{"compound": "OH-terminated amorphous SiO2 (4.1 OH nm⁻²)", "system": "band of the rock of CH3 bonded to O (4 modes per cell) at the reacting site after the step O-H* + Si(nPr)(OMe)3 → O-Si(nPr)(OMe)2* + MeOH, simulation cell of 1.5 nm²", "method": "DFT (PBEsol)", "remark": "not checked against measurements; one small patch, and a learned potential made the glass; the product may have lower forms; rough, from few k-points", "in-plane infrared intensity Ix + Iy per cell [km/mol]": 120}
{"compound": "Y single atom on pristine InSe monolayer, free-standing", "method": "HSE06+rVV10 on r²SCAN+rVV10 geometries", "remark": "not checked against measurements; a trap on the path costs more to leave", "through-sheet diffusion barrier from where the atom lands [eV]": 1.31}